Simulation summary

gaseous ZrCl3(hfac), name: trichloro(hexafluoroacetylacetonato)zirconium by G0W0@ωB97X-D3(BJ)//ωB97X-D3(BJ) (remark: not checked against measurements) -> binding energy of occupied level 25 (counted from the highest, with levels of like energy grouped) 24.5 eV, binding energy of occupied level 26 (counted from the highest, with levels of like energy grouped) 24.6 eV, binding energy of occupied level 27 (counted from the highest, with levels of like energy grouped) 24.7 eV, binding energy of occupied level 28 (counted from the highest, with levels of like energy grouped) 25.0 eV, binding energy of occupied level 29 (counted from the highest, with levels of like energy grouped) 26.6 eV, binding energy of occupied level 30 (counted from the highest, with levels of like energy grouped) 33.8 eV
gas-phase protolysis Mo((CH3)3CN)2(N(CH3)2)2 + CH3CH(CH3)OH → Mo(CH3CH(CH3)O)((CH3)3CN)2(N(CH3)2) + HN(CH3)2 by ωB97M-V//ωB97X-D3(BJ) -> Eckart tunneling factor at the highest transition state (100 °C) 1.1, Eckart tunneling factor at the highest transition state (200 °C) 1.1, Eckart tunneling factor at the highest transition state (300 °C) 1, Eckart tunneling factor at the highest transition state (400 °C) 1
Hf_Zn substitutional defect at the 180° DW on (21-30) in wz-ZnO, IDB* with kinks 2.5 u.c. apart, migration step = shift of the existing kinks, q = +2, A_wall = 89 Å² per defect by LDA on r2SCAN+rVV10 geometries (remark: not checked against measurements; uncorrected for its images' field, which can attract the wall) -> binding energy to the wall (positive if they attract) 0.306 eV, size of its energy difference between the two domains 0.001 eV
amorphous SiO2 capped with amorphous Al2O3, O atom (bonded to 3 Al at 1.76 to 1.81 Å; 3.2 Å from the defect's centre; 0.3 Å into the amorphous Al2O3 from the interface) at interstitial H (charge +1; 1.5 Å into the amorphous SiO2 from the interface) in a stack by r2SCAN ΔSCF on HSE06 geometries (remark: atoms' shifts narrowly missed their lab check; one small model of the interface; includes a wider rearrangement of the stack; not converged with the cell's size) -> core-level O 1s binding-energy shift (relative to the same atom without the defect) 0.11 eV
atomic N adsorbed on hydroxylated α-Al2O3(0001), with 5.1 terminal OH and 5.1 bridging OH per nm², coverage 0.73 per nm², reacted: NH (with H from the surface, on Al and O) by ωB97M-V//r2SCAN+rVV10 (remark: not checked against measurements; other products may be lower) -> reactive adsorption energy from the gas (negative if exothermic) -1.51 eV
bilayer of GaSe-type GaInS2 (S-Ga-In-S from the bottom) on GaSe in AbbA BccB stacking, stacking listed bottom to top, anions in uppercase, layers strained to a common in-plane lattice constant by rev-vdW-DF2 with spin-orbit coupling (remark: not checked against measurements) -> valence band maximum relative to the vacuum above (at 0.14 of the way from Γ to K) -6.159 eV, share of the valence band maximum on layer 1 from the bottom 69 %, share of the valence band maximum on layer 2 from the bottom 31 %, conduction band minimum relative to the vacuum above (at Γ) -4.956 eV, share of the conduction band minimum on layer 1 from the bottom 15 %, share of the conduction band minimum on layer 2 from the bottom 85 %
gaseous Co(iPr-amd)2, name: bis(N,N'-diisopropylacetamidinato)cobalt by ωB97M-V//ωB97X-D3(BJ) (remark: not checked against measurements; not a one-electron transition, so may not be a spectrum's first strong band) -> vertical ionization energy 6.86 eV
cubic Mo (Im-3m, #229), In randomly substituted for Mo, c = 3.0/100 per lattice site by LDA on PBEsol geometries -> density of states at the Fermi level 0.57 states/(eV atom)
single Sc impurity on a lattice site in the uppermost plane of the stepped (10-15) surface of Ru by rev-vdW-DF2 -> height of Sc above the clean surface's top atoms 0.34 Å, displacement of Sc from the lattice site 0.38 Å, distance from Sc to the nearest Ru 2.76 Å, Bader charge of Sc 1.34 e, largest displacement of a host atom 0.06 Å
hexagonal B2Nb (P6/mmm, #191), V_B–F complex, F coordinated by 1 B, vacancy formation energy included, F referenced to gas-phase F2 and removed B to elemental B by RPBE on rescaled r2SCAN geometries (remark: not checked against measurements; the real crystal is probably full of vacancies, unlike this ideal one) -> solution energy (without zero-point energy) 1.80 eV, solution energy (with zero-point energy from r2SCAN) 1.85 eV
zinc-blende AsGa, tantalum at an interstitial site, charge +2, spin 3/2, about Td symmetry, nucleus: As with 4 Ga at 2.48 to 2.54 Å and 1 Ta at 2.84 Å, 2.84 Å from the atom with the most spin, mean of 6 alike by PBEsol on HSE06 geometries (remark: the isotropic part lacks core polarization; in a test radical the isotropic part was over 25% off the all-electron value) -> isotropic ⁷⁵As hyperfine coupling a -2.19 MHz, axial ⁷⁵As hyperfine coupling b (A∥ = a + 2b) 11.7 MHz
LaCl3(10-10), reaction La* + 3 Cl* + SMe2(g) → La vacancy + LaCl3(SMe2)(g) at a top La atom (originally bonded to 8 Cl), 1.96 nm² slab cell by ωB97M-V//r2SCAN+rVV10 (remark: not checked against measurements) -> overall reaction energy per atom removed 4.34 eV
beta-Si3N4 (P63/m), C on Si's site next to Ge on Si's site, net spin 1 μB at charge -1 and 0 μB at charge -2 by HISS -> mass-weighted displacement ΔQ between the charge states (-1/-2) 2.30 amu^½ Å, largest displacement of an atom between the charge states (-1/-2) 0.39 Å
single adatom of Re on a one-layer-thick WS2 sheet by transition-state theory on r2SCAN+rVV10 (remark: this method missed its lab check on barriers; the adatom is metastable, as it's lower once it enters or rearranges the surface; assumes that the spin changes freely along the path) -> rate per path of hopping in the easiest direction (25 °C) 980 s⁻¹, rate per path of hopping in the easiest direction (100 °C) 130000 s⁻¹, rate per path of hopping in the easiest direction (250 °C) 3.2e+07 s⁻¹, rate per path of hopping in the easiest direction (400 °C) 6.9e+08 s⁻¹
edge-site SiH2-Si bond of a Si10 cluster model of H-terminated Si(100), oxidized in water by H2O2 + F⁻, microsolvated by 3 additional waters, 1 M etchant with its components preassociated, oxidation via a stepwise route by PBE0-D3(BJ)/SMD//B3LYP-D4 (remark: this method missed its lab check) -> Gibbs energy barrier at 25 °C (largest rise from the reactants or any minimum reached first) 92.2 kJ/mol, log10 of the Eyring rate per bond in s⁻¹ (25 °C, 1 mol/L of preassociated etchant) -3.4
reaction intermediate of BBr3 + TiCl4 → BBr2Cl + TiBrCl3 (ligand exchange, gas phase), 2S+1 = 1, both reactant-side and product-side bonds present by ωB97X-D3(BJ) -> B-Br distance (bond that the reaction breaks) 2.04 Å, B-Br Mayer bond order (bond that the reaction breaks) 0.96, Ti-Cl distance (bond that the reaction breaks) 2.61 Å, Ti-Cl Mayer bond order (bond that the reaction breaks) 0.44, B-Cl distance (bond that the reaction forms) 1.86 Å, B-Cl Mayer bond order (bond that the reaction forms) 1.01
hexagonal AlN (P63mc, #186), decohesion at a (10-10) layer of interstitial nickel atoms, WZ phase, Ni coverage of the plane 1.62 nm⁻² = 1 per 4 primitive surface cells, cell charge q = 0, interlayer distance at the cut 1.79 Å, both surfaces Al–N terminated by r2SCAN -> rigid separation energy (rigidly separated, far apart) 5.495 J/m²
the aqueous cleavage of the B-O bond of BF2-OSi(OH)3 (a cluster model of borosilicate glass) by F⁻, 3 further explicit waters, etchant at 1 mol/L, associative path by r2SCAN-D4/SMD//B3LYP-D4 (remark: this method missed its lab check) -> Gibbs energy of the intermediate relative to the separated reactants (adduct, 25 °C) -56.2 kJ/mol
polar o-ZrO2 with 12.5% of the cations replaced by Sc and 3.12% of the O sites left vacant as compensation, lattice-matched to the polar phase's (111) plane under 0% biaxial strain, own minimum-energy orientation, cation disorder from a single Zr28Sc4O62 SQS by r2SCAN+rVV10 (remark: the best-oriented polar phase is strongly distorted) -> volume per cation site 33.84 Å³, mean in-plane stress (positive if tensile) 0.4 GPa
H_i point defect near the interface of a-HfO2 on a-In2O3, site in a-In2O3 at 3.2 Å from interface no. 1, bound to 1 O in the +1 state and to 1 In in the -1 state by TASK (remark: one site in one model; one charge is only metastable; includes a wider rearrangement of the stack; not converged with the cell's size; the same calculation in HSE06 missed its lab check) -> transition level above valence band of amorphous In2O3 (0/-1) -0.02 eV
amorphous In-Ga-O with In:Ga = 1:2, Ga atom (bonded to 4 O; 3.68 Å from the defect) at an O vacancy with one H 3.4 Å away (charge +1; as H on metal; the missing O was bonded to 1 In and 3 Ga; the metals nearest to the vacant site are Ga at 1.8 Å, Ga at 2.0 Å, Ga at 2.2 Å, In at 2.7 Å and Ga at 3.3 Å) by HSE06 on r2SCAN geometries (remark: such values missed their lab check; a learned potential made the glass) -> quadrupole coupling C_Q of ⁷¹Ga -17.5 MHz
rupture of the Si–N linkage of Si(NH2)(OH)2–NHSiH3 (a molecular model of silicon nitride) by H3PO4 and H3O⁺ acting together in water, with 3 extra water molecules treated explicitly, 1 mol L⁻¹ preassembled etchant, via an associative pathway by ωB97M-V/SMD//B3LYP-D4 (remark: this method missed its lab check) -> Gibbs energy of the product complex relative to the separated reactants (25 °C) -65.5 kJ/mol
amorphous multicomponent oxide with In, Ga and Zn cations in a mole ratio of 2:1:2, Ga atom (bonded to 4 O; 3.30 Å from the defect) at interstitial H (charge +1; as a hydroxyl; nearest metals Zn at 2.5 Å, Zn at 2.6 Å, In at 2.8 Å, In at 2.8 Å and In at 3.2 Å) by LAK on r2SCAN geometries (remark: such values missed their lab check; a learned potential made the glass; includes a lasting rearrangement of the glass) -> quadrupole coupling C_Q of ⁷¹Ga 17.8 MHz
1 Sc_Mg + 1 Li_Mg in 16-formula-unit rock-salt MgO, minimum-energy configuration among those examined, no residual stress, sp. gr. I4/mmm by HSE06 on r2SCAN+rVV10 geometries (remark: not checked against measurements) -> theoretical band gap 6.73 eV
m-HfO2, lutetium substituting for hafnium neighboring fluorine substituting for oxygen, -1 charge state, spin-1/2, at the O site with 3 Hf neighbors at an average distance of 2.08 Å, near-C1 symmetry by HSE06 -> net spin on all the F atoms 0.01 electrons, net spin on all the Hf atoms 0.64 electrons, net spin on all the Lu atoms 0.00 electrons, net spin on all the O atoms 0.35 electrons
Q³ α-cristobalite SiO2(101) surface (4.9 SiOH nm⁻²), band of the Si-O stretch of OH bonded to Si (mixed with the bend of OH bonded to Si; motion of the slab's own bonds; 9 modes per cell) at the reacting site before the step O-H* + Hf(OiPr)4 → O-Hf(OiPr)3* + iPrOH, 1.6 nm² per periodic cell by PBEsol (remark: not checked against measurements) -> infrared intensity (per cell, field normal to the surface) 580 km/mol
amorphous Ga-Zn-O with Ga:Zn = 1:2, O atom (bonded to 1 Ga and 2 Zn; 2.54 Å from the defect) at an O vacancy holding two H (charge 0; as two H on metals; the missing O was bonded to 1 Ga and 3 Zn; nearest metals Ga at 1.7 Å, Zn at 2.2 Å, Zn at 2.4 Å, Zn at 2.5 Å and Zn at 3.3 Å) by r2SCAN (remark: such values missed their lab check; a learned potential made the glass; includes a lasting rearrangement of the glass) -> quadrupole coupling C_Q of ¹⁷O 4.74 MHz, field-gradient asymmetry η 0.46
amorphous multicomponent oxide with In, Ga and Zn cations in a mole ratio of 1:1:4, O atom (bonded to 1 In and 2 Zn; 3.34 Å from the defect) at an O vacancy holding one H (charge -1; as H on metal; the missing O was bonded to 1 In and 2 Zn; nearest metals Zn at 1.6 Å, Zn at 1.8 Å, In at 1.8 Å, Zn at 2.8 Å and In at 2.9 Å) by HSE06 on r2SCAN geometries (remark: such values missed their lab check; a learned potential made the glass; metals trap two of the electrons, and in HSE06 such forms are almost never as stable as charge +1; the sign means little, as η is near 1) -> quadrupole coupling C_Q of ¹⁷O 3.50 MHz
ordered Hf0.5Zr0.5O2 (Pc, #7), tantalum substituting for hafnium neighboring aluminum substituting for zirconium, polar orthorhombic phase, Hf and Zr in alternate (001) planes, charge -1, spin 1/2, about C1 symmetry, nucleus: Hf with 7 O at 2.09 to 2.32 Å, 3.42 Å from the atom with the most spin by DD-PBE0 on HSE06 geometries -> net spin on the atom (in its Voronoi cell) 0.009 electrons
antipolar o-HfO2 (Pbca) with 3.12% of cation sites occupied by Al and 3.12% by P, σ = 0, single SQS configuration, Hf30AlPO64 by PBEsol (remark: not checked against measurements; a more distorted form of the stress-free polar phase is lower) -> energy relative to the polar Pca21 phase -3.1 meV per formula unit
the intermediate in the aqueous cleavage of the Ge-Ge bond of GeH(GeH3)2-GeH3 (a cluster model of germanium) by F⁻ with NH4⁺, 3 further explicit waters, etchant at 1 mol/L, its parts already together, direct path with no adduct; at this point: with the bond broken and a new group on the center by ωB97M-V/SMD//B3LYP-D4 -> intrinsic atomic orbital charge on the central Ge 0.57 e, intrinsic atomic orbital charge on the leaving Ge -0.41 e, Ge-F Wiberg bond order (new bond) 0.47
reaction IrCp(CO)2* → Ir(CO)2* + (Cp)* on Ir(211) precovered with 7.7 O per nm², slab cell with a surface area of 1.82 nm² by harmonic transition-state theory on optB88-vdW//rev-vdW-DF2 (remark: the same calculation in rev-vdW-DF2 missed its lab check on clean surfaces' barriers; the barrier may be too high, as the path starts above the reactants' lowest state; no saddle was found on the path; may be too fast, as any rise to the separated fragments isn't counted) -> log10 of the reaction probability per collision from the gas (300 °C, if the layer doesn't block it) 0.0